Computed values

When one impact of a neutral 25 eV N atom on β-phase Si3N4(0001), clean and reconstructed (incident along the normal, aimed at a point 0.1 Å from the highest Si atom, on a line that passes 0.10 Å from Si 0.6 Å below the top and 1.66 Å from N at the top, slab at 0 K) is calculated with r2SCAN molecular dynamics (remark: one trajectory, not a mean), the greatest depth of the N (below the host's highest atom, negative above it) is -0.41 Å, the closest approach of the projectile to any N atom is 1.75 Å, the closest approach of the projectile to any Si atom is 1.12 Å, the greatest recoil energy of any of the slab's Si atoms is 16.57 eV and the greatest recoil energy of any of the slab's N atoms is 6.18 eV.